{"compound": "Ru₆Sc₅Zr", "space_group": "C2/m", "method": "r²SCAN", "DOS within ~0.4 eV of EF [states/eV per atom]": 0.744}